Calculated properties

BaPb3Se3S (I4/mmm) / HSE (remark: doubtful: the cell and its end members may not have kept one structure) / excess enthalpy over a mechanical mixture of P4/mmm BaPb3S4 and P4/mmm BaPb3Se4 13.16 meV/atom